First-principles data

Crystal  Space group  Functional  Remark  Mean atomic volume [Å³/atom]
FeCo2Pd2  Cm, No. 8  EAM (force field)  doubtful  13
BaSr2Sc2O6  I4/mmm, No. 139  r2SCAN  -  16
In3GaAsSb3  R3m, No. 160  r2SCAN  -  32
Zr2Ti2N3  C2/m  r2SCAN  -  12